Computed values

1. ZrPtGe (space group F-43m, No. 216), temperature: 1200: PET-MAD average linear CTE (300–1200 K, MD with a universal MLIP) 8.9 ppm/°C, thermal expansion anisotropy (max − min over the cell axes) from 300 K to 1200 K in MD with a universal interatomic potential 0.0 ppm/°C